{"formula": "Si", "sg": "P6_3/mmc", "case": "decohesion between adjacent (0001) planes, lonsdaleite structure, fracture between atomic layers separated by 2.37 Å", "xc": "r²SCAN", "remark": "not checked against measurements; may depend on the slab's thickness", "Griffith work of fracture after relaxation in a 1×1 in-plane cell (both fracture surfaces together) [J/m^2]": 3.21}
{"formula": "Rh", "sg": "Fm-3m", "case": "cleavage along a (111) plane doped with Se at Rh sites, Se coverage 4.0 atoms nm⁻² or 1 per 4 primitive 1×1 cells, no net cell charge, cleavage through a 2.19 Å interlayer gap", "xc": "r²SCAN+rVV10 on r²SCAN geometries", "remark": "not checked against measurements; r2SCAN probably overstates the clean faces' magnetism", "relaxed W_sep (total for the two surfaces) [J/m^2]": 3.94}
{"formula": "BAs", "sg": "F-43m", "case": "decohesion between adjacent (111) planes, cleaved across a 2.07 Å interlayer gap, one face B-terminated and the other As-terminated, surface reconstruction in a 3.38 Å × 5.86 Å supercell", "xc": "r²SCAN", "remark": "not checked against measurements; may depend on the slab's thickness", "relaxed W_sep (two-surface total, lowest-energy r2SCAN geometry found) [J/m^2]": 3.47}
{"formula": "Zr", "sg": "P6_3/mmc", "case": "decohesion between adjacent (11-20) planes, cleaved between atomic layers spaced 1.62 Å apart", "xc": "RPBE on rescaled r²SCAN geometries", "remark": "not checked against measurements; may be of another magnetic state", "Griffith work of fracture after relaxation in a 1×1 in-plane cell (both fracture surfaces together) [J/m^2]": 3.09, "unrelaxed cleavage energy (total for both faces) [J/m^2]": 3.31, "ideal cleavage strength (rigid separation, estimated at the opening where the r2SCAN stress peaks) [GPa]": 15.3}
{"formula": "Pt3Ti", "sg": "Pm-3m", "case": "cleavage on the (111) plane, L12 structure, cut between atomic planes 2.26 Å apart, with Pt and Ti outermost on both sides", "xc": "r²SCAN", "remark": "not checked against measurements", "Griffith work of fracture after relaxation in a 1×1 in-plane cell (both fracture surfaces together) [J/m^2]": 3.67, "unrelaxed cleavage energy (total for both faces) [J/m^2]": 4.00, "maximum traction under rigid separation [GPa]": 30.6, "opening displacement at peak traction [Å]": 0.5, "rigid decohesion energy per bond crossing the cleavage plane [eV]": 0.55}
{"formula": "Cu", "sg": "Fm-3m", "case": "cleavage through a sheet of Ti on Cu sites in the (100) plane, 3.92 Ti per nm² or 1 per 4 primitive cells of the plane, neutral cell, cut between atomic planes 1.79 Å apart", "xc": "PBEsol on rescaled r²SCAN geometries", "remark": "not checked against measurements; may be of another magnetic state", "relaxed W_sep (total for the two surfaces) [J/m^2]": 3.80}
{"formula": "Ir", "sg": "Fm-3m", "case": "cleavage along a (111) plane decorated with H interstitials, 31.27 H atoms/nm² (2 per primitive in-plane cell), charge-neutral supercell, cleaved between atomic layers 2.22 Å apart", "xc": "PBEsol on rescaled r²SCAN geometries", "remark": "not checked against measurements; the guests by themselves already part the crystal", "relaxed W_sep (total for the two surfaces) [J/m^2]": -0.187}
{"formula": "Ru", "sg": "P63/mmc", "case": "cleavage through a sheet of Cu on Ru sites in the (0001) plane, 7.9 Cu per nm² or 1 per 2 primitive cells of the plane, neutral cell, cut between atomic planes 2.13 Å apart", "xc": "r²SCAN", "remark": "not checked against measurements; r2SCAN probably overstates the clean faces' magnetism", "relaxed W_sep (total for the two surfaces) [J/m^2]": 4.77}
{"formula": "Co", "sg": "P6_3/mmc", "case": "cleavage along a (0001) plane doped with Bi at Co sites, Bi coverage 4.78 atoms nm⁻² or 1 per 4 primitive 1×1 cells, no net cell charge, cleavage through a 1.98 Å interlayer gap", "xc": "PBEsol", "remark": "not checked against measurements", "relaxed W_sep (total for the two surfaces) [J/m^2]": 2.20}
{"formula": "SiC", "sg": "P6_3mc", "case": "decohesion between adjacent (10-10) planes, B4 structure, cut through a 1.77 Å interplanar gap, each side ending in Si and C atoms", "xc": "PBEsol on rescaled r²SCAN geometries", "remark": "not checked against measurements", "Griffith work of fracture after relaxation in a 1×1 in-plane cell (both fracture surfaces together) [J/m^2]": 5.14, "unrelaxed cleavage energy (total for both faces) [J/m^2]": 6.47, "ideal cleavage strength (rigid separation, estimated at the opening where the r2SCAN stress peaks) [GPa]": 53.0}
{"formula": "IrO2", "sg": "P42/mnm", "case": "cleavage on the (101) plane, rutile-type structure, cut between atomic planes 0.99 Å apart, with O outermost on both sides", "xc": "r²SCAN", "remark": "not checked against measurements", "Griffith work of fracture after relaxation in a 1×1 in-plane cell (both fracture surfaces together) [J/m^2]": 4.00, "unrelaxed cleavage energy (total for both faces) [J/m^2]": 4.65, "maximum traction under rigid separation [GPa]": 46.8, "opening displacement at peak traction [Å]": 0.38, "rigid decohesion energy per bond crossing the cleavage plane [eV]": 1.79}
{"formula": "InP", "sg": "P6_3mc", "case": "decohesion between adjacent (10-10) planes, B4 structure, cut through a 2.41 Å interplanar gap, each side ending in In and P atoms", "xc": "r²SCAN+rVV10 on r²SCAN geometries", "remark": "not checked against measurements", "Griffith work of fracture after relaxation in a 1×1 in-plane cell (both fracture surfaces together) [J/m^2]": 1.496, "unrelaxed cleavage energy (total for both faces) [J/m^2]": 2.26, "ideal cleavage strength (rigid separation, estimated at the opening where the r2SCAN stress peaks) [GPa]": 14.4}
{"formula": "AlTi2C", "sg": "P6_3/mmc", "case": "decohesion between adjacent (0001) planes, MAX phase, separated at the Ti–Al interplanar gap (2.28 Å)", "xc": "r²SCAN+rVV10 on r²SCAN geometries", "remark": "not checked against measurements; r2SCAN probably overstates the clean faces' magnetism", "Griffith work of fracture after relaxation in a 1×1 in-plane cell (both fracture surfaces together) [J/m^2]": 4.28, "unrelaxed cleavage energy (total for both faces) [J/m^2]": 4.31, "ideal cleavage strength (rigid separation, estimated at the opening where the r2SCAN stress peaks) [GPa]": 27.5}
{"formula": "Bi", "sg": "R-3m", "case": "cleavage on the (11-20) plane, A7 structure, with a stepped cut in a cell of 7.85 × 8.69 Å at 108°", "xc": "PBEsol on rescaled r²SCAN geometries", "remark": "not checked against measurements; may depend on the slab's thickness", "relaxed W_sep (two-surface total, lowest-energy r2SCAN geometry found) [J/m^2]": 1.11}
{"formula": "TiSi", "sg": "Pnma", "case": "cleavage on the (110) plane, FeB-type structure, axes b < c < a, cut between atomic planes 0.47 Å apart, with Ti outermost on both sides", "xc": "RPBE on rescaled r²SCAN geometries", "remark": "not checked against measurements", "Griffith work of fracture after relaxation in a 1×1 in-plane cell (both fracture surfaces together) [J/m^2]": 3.30, "unrelaxed cleavage energy (total for both faces) [J/m^2]": 3.72, "ideal cleavage strength (rigid separation, estimated at the opening where the r2SCAN stress peaks) [GPa]": 27.3}
{"formula": "Bi2O2Se", "sg": "I4/mmm", "case": "decohesion between adjacent (001) planes, anti-ThCr2Si2-type structure, with a stepped cut in a cell of 3.89 × 7.79 Å", "xc": "HSE06 on r²SCAN geometries", "remark": "not checked against measurements; the clean faces are a reconstruction, which may need heat to form; may depend on the slab's thickness", "relaxed W_sep (two-surface total, lowest-energy r2SCAN geometry found) [J/m^2]": 0.737}